Calculated properties

Formula, Case, Functional, Remark, Result
"GeF3-NH2 + H2O2 reaction (aq, Ge–N cleavage, O–O retained, cluster model of oxidized Ge nitride surface)", "extra explicit waters: 3, etchant: 1 M, mechanism: associative", ωB97M-V/SMD//B3LYP-D4, this method missed its lab check, "Gibbs energy of the fourth intermediate relative to the separated reactants (adduct, 25 °C) -68.5 kJ/mol; Gibbs energy of the fifth transition state relative to the separated reactants (Ge-N breaks and H transfer, 25 °C) 16.7 kJ/mol; Gibbs energy of the product complex relative to the separated reactants (25 °C) -63.2 kJ/mol"
aqueous cleavage of the Ti-N bond of Ti(OOH)(OH)2-NHTi(OH)3 (a cluster model of titanium nitride in peroxide) by HO2⁻ (keeping its O-O bond), "microsolvated by 3 extra waters, 1 mol/L etchant, metal binds the entering ligand first", ωB97M-V/C-PCM//B3LYP-D4, "this method missed its lab check; includes the metal's uptake of water; the metal may hold too few waters; forms with a further bridge, which can be much lower, were left out", "Gibbs energy of the fourth intermediate relative to the separated reactants (with the bond whole and a new group other than water on the metal, 25 °C) -124.1 kJ/mol; Gibbs energy of the fourth transition state relative to the separated reactants (Ti-N breaks, 25 °C) -90.7 kJ/mol; Gibbs energy of the product complex relative to the separated reactants (25 °C) -168.8 kJ/mol"